DFT results

MnFeSn4 (I422)
functional: r²SCAN
electron occupation of the 5p subshell per tin atom: 2.6
occupied Sn 5p band centre relative to EF: -3.58 eV

K2AgPbCl5 (Cmc21)
functional: r2SCAN+rVV10
electron occupation of the 6p subshell per lead atom: 1.3
electron occupation of the 3p subshell per chlorine atom: 5.6
mean energy of the filled chlorine 3p states measured from the valence band edge: -2.39 eV

PrTm3S6 (P21/m)
functional: r²SCAN
electron occupation of the 5d subshell per praseodymium atom: 1.8
electron occupation of the 5d subshell per thulium atom: 1.8
electron occupation of the 3p subshell per sulfur atom: 4.7
mean energy of the filled sulfur 3p states measured from the valence band edge: -2.24 eV

L12 VIr3
functional: r²SCAN
electron occupation of the 3d subshell per vanadium atom: 3.8
occupied V 3d band centre relative to EF: -2.78 eV
electron occupation of the 5d subshell per iridium atom: 7.9
occupied Ir 5d band centre relative to EF: -3.83 eV